First-principles data

crystal	symmetry	system	theory	percentage ratio of third-order to harmonic forces under classical thermal sampling	percent 4-phonon contribution to τ⁻¹ of heat-carrying phonons	tunnelling contribution as a percentage of thermal conductivity
ZnNaAs	#129	at T = 300 K	r2SCAN	24	11	6